First-principles data

B2 yttrium monophosphide by r2SCAN → density ρ 4.745 g cm⁻³, ⟨dNN⟩ 3.009 Å, length of lattice vector a 3.475 Å, mean P-site bond distance (CN = 8) 3.009 Å; vs experimental value: YP (Fm-3m): density 4.388 g/cm³ (X-ray)
PtAu₅ (C2/m) by r2SCAN → density ρ 19.04 g cm⁻³, ⟨dNN⟩ 2.854 Å, length of lattice vector a 9.562 Å, unit cell dimension b 2.966 Å, lattice constant c 7.999 Å, interaxial angle β in the conventional cell 114.9 °
Pb2MgSn3S6 (C2/m) by PBEsol → density ρ 5.763 g cm⁻³, ⟨dNN⟩ 2.713 Å, length of lattice vector a 17.73 Å, unit cell dimension b 4.051 Å, lattice constant c 8.137 Å, interaxial angle β in the conventional cell 103.3 °
Mo₂FeGaN (P4/mmm) by r2SCAN → density ρ 8.675 g cm⁻³, ⟨dNN⟩ 2.131 Å, length of lattice vector a 4.104 Å, lattice constant c 3.766 Å, mean Mo-site bond distance (CN = 2) 2.052 Å